Calculated properties

crystal; symmetry; system; functional; remark; result
the gas-phase ligand exchange TiHCpCl2 + SiH4 → TiH2CpCl + SiH3Cl; -; -; ωB97M-V//ωB97X-D3(BJ); "not checked against measurements; the saddle lies below the separated products"; activation enthalpy at 298 K relative to the separated reactants on the singlet surface 89.8 kJ/mol
corundum (aluminum oxide); -; La atom occupying an Al lattice site adjacent to a Hf atom occupying an Al lattice site (LaAl–HfAl), charge +2, spin 1/2, about C1 symmetry, nucleus: Hf with 6 O at 1.99 to 2.08 Å, part of the defect, 5.39 Å from the atom with the most spin; HSE06; -; net spin within the atom's Voronoi cell 0.000 electrons
IrO2; P42/mnm; Ca migration by the vacancy mechanism, on Ir's site, paired with a vacancy of Ir; RPBE on r2SCAN geometries; "the same calculation in r2SCAN missed its lab check; a structure wasn't relaxed in its final electronic state"; diffusion activation energy at constant vacancy concentration 4.15 eV
hydroxylated wurtzite ZnO(0001), with 5.6 bridging OH per nm²; -; recoil ejection of OH from the surface, kick along the outward normal to the group OH as a whole, which has 3 O-Zn bonds to the surface and whose O lies 0.96 Å below the highest atom, 1.08 nm² cell at 0 K; RPBE on r2SCAN geometries; "not checked against measurements; not converged with the k-mesh"; ΔE for removal of neutral OH to infinity (all atoms frozen) 3.57 eV
the reaction Si2H6* → SiH3SiH2* + H* on Si-terminated TaSi2(10-12) precovered with 6.5 I per nm²; -; 1.53 nm² cell; r2SCAN+rVV10//rev-vdW-DF2; "the same calculation in rev-vdW-DF2 missed its lab check on clean surfaces' barriers; the surface itself rearranges; the layer rearranges into a higher form than its reference, and a lower one may exist; the search may have missed a lower arrangement of the layer; any barrier to entering the layer is left out"; E_TS relative to the gas-phase reactant 0.91 eV
luzonite Ga0.75Al0.25As; #215; Pd atom occupying a Ga lattice site (PdGa), ordered alloy; r2SCAN; this charge state isn't settled; "Bader charge of the Pd atom in charge state 0 -0.07 e; Bader charge of the Pd atom in charge state -1 -0.09 e"
wet-etch step in which aqueous OH⁻ breaks the Zr-O bond of the ZrO2 cluster model Zr(OH)2F-OZr(OH)3; -; hydrolysis in 1 M etchant with 3 extra explicit solvent waters; ωB97M-V/SMD//B3LYP-D4; "this method missed its lab check; the change with temperature is unreliable; the metal has fewer neighbors than in many solids, so may react far more easily than its film; the metal may hold too few waters; ωB97M-V's barriers on metals are below measured ones; forms with a further bridge, which can be much lower, were left out"; base-10 logarithm of the per-bond Eyring rate in s⁻¹ at 80 °C and an etchant concentration of 1 mol L⁻¹ 5.0
MgZnO2 (Pmc21) with W on 12.5% of the Mg sites (2.6×10²¹ cm⁻³); -; ordered alloy, periodic array of neutral dopants, at the undoped r2SCAN lattice, no spin-orbit coupling; TASK on r2SCAN geometries; "not checked against measurements; the host is distorted throughout the cell"; "computed band centre of the majority-spin W d impurity band in the band gap above the VBM 2.53 eV; computed minimum energy of the spin-majority W d level in the band gap, measured from the valence band maximum 2.42 eV; computed upper band edge of the in-gap W d level (majority spin) above the VB edge 2.70 eV; filling fraction of the majority-spin W d state in the bandgap 100 %; W contribution to the W d level within the band gap, majority-spin channel 69 %"
aqueous TaO(OH)2-OTaO(OH)2 + F⁻ reaction (Ta–O cleavage, Ta2O5 cluster model); -; 1 M etchant, 2 more waters treated explicitly, bond from the metal to the incoming group forms first; LC-ωPBE-D3(BJ)/SMD//B3LYP-D4; "this method missed its lab check; the change with temperature is unreliable; rough, as its top isn't a saddle; the metal has fewer neighbors than in many solids, so may react far more easily than its film; the metal may hold too few waters; ωB97M-V's barriers on metals are below measured ones; forms with a further bridge, which can be much lower, were left out"; base-10 logarithm of the per-bond Eyring rate in s⁻¹ at 80 °C and an etchant concentration of 1 mol L⁻¹ 6.9
wurtzite GaN; P63mc; Cd on Ga's site next to Si on Ga's site, charge +1, spin 1/2, about C1 symmetry, nucleus: Si with 4 N at 1.74 to 1.80 Å, part of the defect, 3.92 Å from the atom with the most spin; DD-PBE0 on HSE06 geometries; -; net spin within the atom's Voronoi cell 0.000 electrons
Co(CH2CHCH) adsorbed on Co/Si-terminated CoSi2(110); -; -; optB88-vdW//rev-vdW-DF2; "the same calculation in rev-vdW-DF2 missed its lab check; some starts fell apart, so it may be short-lived"; formation energy, ΔE_form, using solid Co, CH4 gas and H2 gas as references 1.89 eV
α-cristobalite SiO2(101) surface with 4.9 single silanol groups per nm²; -; "N atom (in C4H13N2O3Si; bonded to 2 C and Si) of the adsorbed product of the step O-SiH(NMe2)2* + O3 → O-Si(NMe2)2(OOOH)* (earlier: SiH(NMe2)3 binds at O-H and loses NMe2 as HNMe2), adsorbate coverage of 0.61 per nm²"; PBEsol ΔSCF on r2SCAN+rVV10 geometries; "its lab check passed, but had no case like this; the product may have lower forms"; E_B(N 1s) (adsorbate-free surface E_vac = 0, calibrated to one experimental line) 404.42 eV
gaseous Ni(EtCp); -; name: (ethylcyclopentadienyl)nickel; G0W0@ωB97X-D3(BJ)//ωB97X-D3(BJ); not checked against measurements; "binding energy of occupied level 25 counted down from the HOMO, degenerate levels counted once 14.4 eV; binding energy of occupied level 26 counted down from the HOMO, degenerate levels counted once 15.3 eV; binding energy of occupied level 27 counted down from the HOMO, degenerate levels counted once 16.4 eV; binding energy of occupied level 28 counted down from the HOMO, degenerate levels counted once 17.2 eV; binding energy of occupied level 29 counted down from the HOMO, degenerate levels counted once 17.6 eV; binding energy of occupied level 30 counted down from the HOMO, degenerate levels counted once 20.1 eV"
clean (110) surface of molybdenum; -; gain peak (mostly the C-H stretch of CH3 bonded to Mo and Si) in the infrared difference spectrum (after less before, reacting groups only, field normal to the surface, 20 cm-1 line width) of the step SiHMe3 → SiMe3* + H*, 1.1 nm² per periodic cell; r2SCAN+rVV10; "such values missed their lab check in r2SCAN+rVV10; the product may have lower forms"; harmonic vibrational frequency 3024 cm^-1
fluorinated monoclinic HfO2(-111), with 18.3 F per nm²; -; Si atom (bonded to O and 3 C) of intact adsorbed SiMe3(OMe), coverage 0.76 per nm²; r2SCAN+rVV10; "the surface is metastable, as it has a lower form; a bond of the surface opens"; "bond distance R(Si–O) 1.78 angstrom; shortest Si–C bond length 1.84 angstrom; length of the longest silicon–carbon bond 1.86 angstrom; vertical position with respect to the top non-H surface atom prior to adsorption 2.4 angstrom"
a single Zr adatom at a close-packed step of V(110); -; -; PBEsol; the same calculation in r2SCAN+rVV10 missed its lab check on metal adatoms; adatom binding energy at the foot of the step, relative to the free atom (negative if bound) -7.301 eV